Simulation summary

formula, symmetry, method, result
InAgRb₂Br₆, Fm3̄m, r²SCAN+rVV10, electron band mass 0.21 m_e
CsTaWN4, P63, r2SCAN, volume 21.5 Å³/atom
NiRaO₃, P6₃/mmc, r²SCAN+U, volume 14.0 Å³/atom
MoNbKN₄, I4̄, r2SCAN, volume 20.4 Å³/atom